{"formula": "Ta_3/ML-MoS₂ (ML = monolayer)", "case": "unreacted on the surface", "xc": "rev-vdW-DF2", "remark": "the same calculation in r2SCAN+rVV10 missed its lab check; rests on an intact structure that is metastable against reacting with the surface", "energy of the heaped or upright form less the flat-lying form [eV]": 1.43}